Simulation summary

r2SCAN gives neutral W_Pt in WCoPt (Imm2, no. 44) (pure-element reservoirs, 27-atom supercell) an energy of formation of 1.28 eV.
mBEEF gives the (010) facet of Hf2Co2Zn (Immm, no. 71) (slab thickness = 10.3 Å) (remark: doubtful: it includes the strain energy of another functional's geometry) an E_surf of 2.10 J/m2.